{"compound": "silicon (Si)", "system": "Ga-B pair (Ga_Si–B_Si), charge -1, spin 1/2, about C3v symmetry, nucleus: Si with 4 Si at 2.36 to 2.37 Å, 6.08 Å from the atom with the most spin, mean of 3 alike", "method": "HSE06", "remark": "probably depends on the cell's size; the isotropic part lacks core polarization", "A_iso(²⁹Si) [MHz]": -5.49, "axial spin-dipolar term b of the ²⁹Si A-tensor (A∥ = a_iso + 2b) [MHz]": -3.38}